First-principles data

compound; symmetry; case; method; remark; result
Co7NiB8; Pm; neutral B vacancy (site 3 of 8), 32-atom cell; r2SCAN+rVV10; doubtful: the average over energy may be far from the value at the Fermi level itself, and can even change the other way; density of states within about 0.4 eV of the Fermi energy 0.530 states/eV per atom
Cd2Ba2As3; C2/m, monoclinic; Cu_Cd center (site 2 of 2), 1 in 12; BLYP+D3; doubtful: it includes the strain energy of another functional's geometry; ΔE_sub 1.02 eV
Ni3Sn2; C2/m; Al substituting for Sn (6-fold site), 1 in 12; r²SCAN; -; "lattice constant a 9.007 angstrom; cell parameter along the b axis 5.201 angstrom; lattice parameter c 7.127 angstrom; average nearest-neighbor distance at the 6-coordinate dopant site 2.530 angstrom; lattice volume change on a per-atom basis -1.482 %"
Ge2Si5C (010); Cm, monoclinic; 3.7 Å film; r2SCAN+D3(BJ)+SOC; -; ionization potential (IP) 4.90 eV